| formula | space group | theory | result |
|---|---|---|---|
| VCuSb | I4/mmm | r²SCAN | mean interband ε2 from 800 to 2500 nm 23 |
| hexagonal LaBr3 | - | r²SCAN+rVV10 shifted to the HSE06 gap | onset of direct absorption at 1 per μm 4.73 eV; theoretical onset above band gap 0.09 eV; onset of direct absorption at 10 per μm 4.83 eV; direct absorption at 589 nm 0.00 per μm; efficiency of an ideal solar cell 0.5 μm thick by direct absorption 0.0 % |